First-principles data

Within DFT (r2SCAN), Sc₂HfN (R-3m) (remark: the magnetic order is undecided) is found to have a largest atomic moment of 0.46 μB, a magnetisation of 0.00 T, a size of the spin polarisation at Fermi level of 0.00 % and a lead of parallel spins over the best other order of -2 meV per magnetic atom.
Within r2SCAN+U, ZnNi₃O₄ (R3m) is found to have a density of 6.47 g/cm³ and an energy above competing phases of 85 meV/atom.
Within DFT (r2SCAN), Gd2TiO5 (Pnma) (remark: the magnetic order is undecided) is found to have a largest atomic moment of 6.87 μB, a magnetisation of 0.00 T and a lead of parallel spins over the best other order of -2.5 meV per magnetic atom.
Within DFT (r2SCAN), Ba2NiCoN2 (C2/m) is found to have a density of 5.53 g/cm³, an energy above competing phases of 33 meV/atom, a cohesive energy of 4.38 eV/atom and a states at Fermi level of 0.36 per eV per atom.
Within DFT (r2SCAN), Ti₂Nb₇S₁₄ (Cmcm) is found to have a shear modulus of 67 GPa and a Young's modulus of 159 GPa.
Ag₄WTe₄ (P-43m) was studied in r2SCAN+rVV10, where its density equals 7.20 g/cm³, its energy above competing phases equals 311 meV/atom, its cohesive energy equals 3.24 eV/atom and its states at Fermi level equals 0.45 per eV per atom.
Within G0W0 from HSE06 with spin-orbit coupling, PbSn₃Se₄ (Pm-3m) (start: HSE06) is found to have a margin of the class by G0W0 of 0.24 eV.
The (100) surface of LiGeTe2 (P2/m) was studied in r2SCAN+rVV10, where its surface energy equals 0.33 J/m2.